First-principles data

[r²SCAN+rVV10] hydroxylated wurtzite ZnO(0001) (5.6 bridging OH/nm²), surface Zn atom (bonded to 5 O; 1.1 Å below the adsorbate-free surface's top heavy atom; one of 2 alike) beside intact adsorbed SiMe3(NMe2), at a coverage of 0.92/nm² (remark: the slab has an unscreened polarization field; a bond of the surface opens): shortest bond length Zn-O = 2.03 Å, longest bond length Zn-O = 2.17 Å